r²SCAN+rVV10 gives a (120)-oriented surface of orthorhombic beryllium silicon nitride [Pna21] a specific surface energy of 2.76 J m-2.